free-standing HfO2 slab (parent phase: polar orthorhombic Pca21, orientation: (110), cation layers: 8), polar axis ∥ c, double-sided NH3 adsorption at 3 per 36 Å² per face; r²SCAN+rVV10 (remark: not checked against measurements); surface energy (mean of both faces, relative to the crystal and free NH3 at 0 K): 0.34 J/m²; energy with respect to the bulk monoclinic (P21/c) phase and isolated NH3 at 0 K: 140.6 meV per cation; total energy of the corresponding bulk phase relative to the bulk m-phase (P21/c): 44.8 meV per cation; adsorption energy per NH3 relative to the bare film (negative if favorable): -1.318 eV
free-standing ZrO2 slab (parent phase: polar orthorhombic Pca21, orientation: (101), cation layers: 8), polar axis: c, supercell: 1×2, negative-to-positive face transfer: 1 O²⁻ per 74 Å²; LDA on r²SCAN+rVV10 geometries (remark: not checked against measurements); surface energy (mean of both faces): 1.86 J/m²; energy difference E − Em (m: bulk monoclinic P21/c phase): 577.2 meV per cation; total energy of the corresponding bulk phase relative to the bulk m-phase (P21/c): 40.1 meV per cation; ΔE per added surface charge pair vs. the bare slab (ΔE < 0 is favorable): -1.539 eV; difference in vacuum energy level, positively poled face minus negatively poled face: 0.36 eV
free-standing Hf0.5Zr0.5O2 slab (parent phase: polar orthorhombic Pca21, orientation: (011), cation layers: 8), polar axis c, Hf and Zr in alternate planes, at +3% biaxial strain, with 1 × (OH⁻ added on the positive face and H⁺ added on the negative face) per 40 Å² cell; PBEsol on r²SCAN+rVV10 geometries (remark: not checked against measurements); surface energy (mean of both faces, relative to the equally strained crystal and free H2O at 0 K): 1.11 J/m²; energy relative to the bulk monoclinic (P21/c) phase without strain and free H2O at 0 K: 467.6 meV per cation; bulk energy change from the unstrained monoclinic (P21/c) phase to the parent crystal at the slab's strain: 122.3 meV per cation